DFT results

We ran DD-r²SCANH with spin-orbit coupling on elpasolite Rb₂KGaF₆ and found that its computed band-gap energy is 12.29 eV.